{"compound": "iPrOH adsorbed on bare TiN(111), ending in Ti", "system": "molecular adsorption, coverage 1.08 nm⁻²", "method": "r²SCAN+rVV10", "remark": "the slab's magnetism is unchecked; the slab's magnetism is probably much exaggerated; at best metastable, as a reacted form is lower in r2SCAN+rVV10", "net Bader charge on the adsorbate [e]": -0.18, "work function change on adsorption [eV]": -1.17, "magnitude of the adsorbate's Hirshfeld spin moment [μB]": 0.13}